First-principles data

- monoclinic NdCo8As2 [C2/m, no. 12]: GGA-PBE E_form -0.2 eV per atom
- rhombohedral Zn2InAl3O8 [R-3m, no. 166]: WC E_form -2.5 eV per atom
- tetragonal C3Sn [P-4m2, no. 115]: PET-MAD-S 1.6 (machine-learned potential) E_form 1.4 eV per atom
- monoclinic Pt3NiGeSi3 [Pm, no. 6]: GGA-PBEsol E_form -0.6 eV per atom